When cubic Co$_4$Al$_3$Ge (Im$\bar{3}$m) is calculated with r²SCAN, the K$_0$ is 189 GPa. We ran r²SCAN on tetragonal MnZrO$_4$ (I4$_1$md) and found that its K$_0$ is 220 GPa. We ran r²SCAN on orthorhombic Th$_2$Fe$_3$Si$_4$ (Cmcm) and found that its K$_0$ is 116 GPa. When cubic NaCdBi (F$\bar{4}$3m) is calculated with r2SCAN+rVV10, the K$_0$ is 34 GPa.